NaLi₃C₂O₆ (No. 164) by HSE (remark: doubtful: the cell and its end members may not have kept one structure) -> mixing enthalpy with respect to P63/mmc Na₂CO₃ and P63/mmc Li₂CO₃ 36.09 meV atom⁻¹